First-principles data

When a (0 1 0)-oriented Ba2GaSnAs surface (space group P2_1/m) (6.9 Å film) is calculated with DFT-r2SCAN, the E_vac − E_CBM is 3.35 eV.

When a (110)-oriented slab of Cs2NaTiBr6 (about 8 Å thick, with Cl for the outermost Br) is calculated with DFT-r2SCAN, the E_vac − E_CBM is 3.75 eV.